3C-SiC (F-43m) with B on 6.25% of the C sites (3.0×10²¹ cm⁻³), periodic array of neutral dopants, at the undoped r2SCAN lattice, no spin-orbit coupling | r2SCAN (remark: not checked against measurements) | impurity scattering potential for holes (rms matrix element times cell volume) at q = 1.02 Å⁻¹ and 0.17 eV from the valence band edge 100 eV Å³
SiGe:B (F-43m, [B] = 1.5×10²¹ cm⁻³, 6.25% of the Ge sublattice), ordered alloy, periodic array of neutral dopants, at the undoped r2SCAN lattice, no spin-orbit coupling | TASK on r2SCAN geometries (remark: not checked against measurements) | impurity scattering potential for holes (rms matrix element times cell volume) at q = 0.80 Å⁻¹ and 0.36 eV from the valence band edge 24 eV Å³
Si3Ge (P-4m2) with Ga on 2.08% of the Ge sites (2.5×10²⁰ cm⁻³), ordered alloy, periodic array of neutral dopants, at the undoped r2SCAN lattice, no spin-orbit coupling | TASK on r2SCAN geometries (remark: not checked against measurements) | impurity scattering potential for holes (rms matrix element times cell volume) at q = 0.40 Å⁻¹ and 0.08 eV from the valence band edge 220 eV Å³
bulk GaN (P63mc) in which beryllium occupies 2.78% of the gallium positions (impurity density 1.2×10²¹ cm⁻³), periodic array of neutral dopants, at the undoped r2SCAN lattice, no spin-orbit coupling | TASK on r2SCAN geometries (remark: not checked against measurements) | impurity scattering potential for holes (rms matrix element times cell volume) at q = 0.61 Å⁻¹ and 0.17 eV from the valence band edge 25 eV Å³
GaAs:C (F-43m, [C] = 1.4×10²¹ cm⁻³, 6.25% of the As sublattice), periodic array of neutral dopants, at the undoped r2SCAN lattice, no spin-orbit coupling | TASK on r2SCAN geometries (remark: not checked against measurements) | impurity scattering potential for holes (rms matrix element times cell volume) at q = 0.78 Å⁻¹ and 0.29 eV from the valence band edge 45 eV Å³
heavily doped Si (Fd-3m) with Ga substituting for 1.85% of the host atoms (9.2×10²⁰ cm⁻³), periodic array of neutral dopants, at the undoped r2SCAN lattice, no spin-orbit coupling | TASK on r2SCAN geometries (remark: not checked against measurements) | impurity scattering potential for holes (rms matrix element times cell volume) at q = 0.67 Å⁻¹ and 0.38 eV from the valence band edge 43 eV Å³
thallium-doped SiGe (F-43m) with a dopant concentration of 7.3×10²⁰ atoms/cm³ (3.12% of the germanium replaced), ordered alloy, periodic array of neutral dopants, at the undoped r2SCAN lattice, no spin-orbit coupling | LAK on r2SCAN geometries (remark: not checked against measurements) | impurity scattering potential for holes (rms matrix element times cell volume) at q = 0.57 Å⁻¹ and 0.34 eV from the valence band edge 140 eV Å³
beryllium-doped InP (F-43m) with a dopant concentration of 3.1×10²⁰ atoms/cm³ (1.56% of the indium replaced), periodic array of neutral dopants, at the undoped r2SCAN+rVV10 lattice, no spin-orbit coupling | LAK on r2SCAN geometries (remark: not checked against measurements) | impurity scattering potential for holes (rms matrix element times cell volume) at q = 0.46 Å⁻¹ and 0.16 eV from the valence band edge 19 eV Å³
4H polytype of SiC (P6₃mc) with aluminum substituted for 6.25% of its silicon atoms (3.0×10²¹ dopants per cm³), periodic array of neutral dopants, site beside 4 C (hexagonal), at the undoped r2SCAN lattice, site symmetry 3m, no spin-orbit coupling | TASK on r2SCAN geometries (remark: not checked against measurements; another form is close in energy, and other methods may prefer it) | impurity scattering potential for holes (rms matrix element times cell volume) at q = 1.18 Å⁻¹ and 0.60 eV from the valence band edge 69 eV Å³
aluminum-doped SiGe (F-43m) with a dopant concentration of 8.7×10²⁰ atoms/cm³ (3.7% of the silicon replaced), ordered alloy, periodic array of neutral dopants, at the undoped r2SCAN lattice, no spin-orbit coupling | LAK on r2SCAN geometries (remark: not checked against measurements) | impurity scattering potential for holes (rms matrix element times cell volume) at q = 0.65 Å⁻¹ and 0.43 eV from the valence band edge 45 eV Å³
InAs:Be (F-43m, [Be] = 1.1×10²¹ cm⁻³, 6.25% of the In sublattice), periodic array of neutral dopants, at the undoped r2SCAN+rVV10 lattice, no spin-orbit coupling | LAK on r2SCAN geometries (remark: not checked against measurements) | impurity scattering potential for holes (rms matrix element times cell volume) at q = 0.73 Å⁻¹ and 0.26 eV from the valence band edge 8 eV Å³
heavily B-doped Si₃Ge (P-4m2) with 2.08% substitution on the Si sublattice (7.5×10²⁰ cm⁻³), ordered alloy, periodic array of neutral dopants, site beside 4 Si, at the undoped r2SCAN lattice, site symmetry -42m, no spin-orbit coupling | TASK on r2SCAN geometries (remark: not checked against measurements; another form is close in energy, and other methods may prefer it) | impurity scattering potential for holes (rms matrix element times cell volume) at q = 0.57 Å⁻¹ and 0.32 eV from the valence band edge 37 eV Å³
P-4m2 phase of Si₃Ge in which indium substitutes for 4.17% of the silicon atoms (1.5×10²¹ dopants per cm³), ordered alloy, periodic array of neutral dopants, site beside 2 Si and 2 Ge, at the undoped r2SCAN lattice, site symmetry mm2, no spin-orbit coupling | HSE06 on r2SCAN geometries (remark: not checked against measurements; another form is close in energy, and other methods may prefer it) | impurity scattering potential for holes (rms matrix element times cell volume) at q = 0.81 Å⁻¹ and 0.34 eV from the valence band edge 160 eV Å³
2H-MoS₂:V (P63/mmc, 12.5% Mo-site substitution, [V] = 2.3×10²¹ cm⁻³), bulk layered crystal, periodic array of neutral dopants, at the undoped r2SCAN+rVV10 lattice, no spin-orbit coupling | TASK on r2SCAN+rVV10 geometries (remark: not checked against measurements) | impurity scattering potential for holes (rms matrix element times cell volume) at q = 1.14 Å⁻¹ and 0.90 eV from the valence band edge 65 eV Å³
heavily Ga-doped Si₃Ge (P-4m2) with 6.25% substitution on the Ge sublattice (7.5×10²⁰ cm⁻³), ordered alloy, periodic array of neutral dopants, at the undoped r2SCAN lattice, no spin-orbit coupling | TASK on r2SCAN geometries (remark: not checked against measurements) | impurity scattering potential for holes (rms matrix element times cell volume) at q = 0.57 Å⁻¹ and 0.32 eV from the valence band edge 79 eV Å³
bulk GaN (P63mc) in which magnesium occupies 2.78% of the gallium positions (impurity density 1.2×10²¹ cm⁻³), periodic array of neutral dopants, at the undoped r2SCAN lattice, no spin-orbit coupling | LAK on r2SCAN geometries (remark: not checked against measurements) | impurity scattering potential for holes (rms matrix element times cell volume) at q = 0.61 Å⁻¹ and 0.17 eV from the valence band edge 27 eV Å³
Si (Fd-3m) with Ga on 3.12% of the Si sites (1.5×10²¹ cm⁻³), periodic array of neutral dopants, at the undoped r2SCAN lattice, no spin-orbit coupling | r2SCAN (remark: not checked against measurements) | impurity scattering potential for holes (rms matrix element times cell volume) at q = 0.82 Å⁻¹ and 0.32 eV from the valence band edge 97 eV Å³
InP (F-43m) with C on 3.12% of the P sites (6.1×10²⁰ cm⁻³), periodic array of neutral dopants, at the undoped r2SCAN+rVV10 lattice, no spin-orbit coupling | r2SCAN (remark: not checked against measurements) | impurity scattering potential for holes (rms matrix element times cell volume) at q = 0.53 Å⁻¹ and 0.23 eV from the valence band edge 31 eV Å³
cadmium-doped GaAs (F-43m) with a dopant concentration of 6.9×10²⁰ atoms/cm³ (3.12% of the gallium replaced), periodic array of neutral dopants, at the undoped r2SCAN lattice, no spin-orbit coupling | HSE06 on r2SCAN geometries (remark: not checked against measurements) | impurity scattering potential for holes (rms matrix element times cell volume) at q = 0.55 Å⁻¹ and 0.27 eV from the valence band edge 78 eV Å³
InAs:Cd (F-43m, [Cd] = 1.1×10²¹ cm⁻³, 6.25% of the In sublattice), periodic array of neutral dopants, at the undoped r2SCAN+rVV10 lattice, no spin-orbit coupling | HSE06 on r2SCAN geometries (remark: not checked against measurements) | impurity scattering potential for holes (rms matrix element times cell volume) at q = 0.73 Å⁻¹ and 0.26 eV from the valence band edge 68 eV Å³
silicon-doped GaAs (F-43m) with a dopant concentration of 3.4×10²⁰ atoms/cm³ (1.56% of the arsenic replaced), periodic array of neutral dopants, at the undoped r2SCAN lattice, no spin-orbit coupling | TASK on r2SCAN geometries (remark: not checked against measurements) | impurity scattering potential for holes (rms matrix element times cell volume) at q = 0.48 Å⁻¹ and 0.20 eV from the valence band edge 57 eV Å³
heavily doped Si (Fd-3m) with Al substituting for 1.85% of the host atoms (9.2×10²⁰ cm⁻³), periodic array of neutral dopants, at the undoped r2SCAN lattice, no spin-orbit coupling | r2SCAN (remark: not checked against measurements) | impurity scattering potential for holes (rms matrix element times cell volume) at q = 0.67 Å⁻¹ and 0.38 eV from the valence band edge 45 eV Å³
boron-doped SiGe (F-43m) with a dopant concentration of 7.3×10²⁰ atoms/cm³ (3.12% of the silicon replaced), ordered alloy, periodic array of neutral dopants, at the undoped r2SCAN lattice, no spin-orbit coupling | LAK on r2SCAN geometries (remark: not checked against measurements) | impurity scattering potential for holes (rms matrix element times cell volume) at q = 0.57 Å⁻¹ and 0.34 eV from the valence band edge 30 eV Å³
cadmium-doped InAs (F-43m) with a dopant concentration of 6.6×10²⁰ atoms/cm³ (3.7% of the indium replaced), periodic array of neutral dopants, at the undoped r2SCAN+rVV10 lattice, no spin-orbit coupling | TASK on r2SCAN geometries (remark: not checked against measurements) | impurity scattering potential for holes (rms matrix element times cell volume) at q = 0.60 Å⁻¹ and 0.28 eV from the valence band edge 17 eV Å³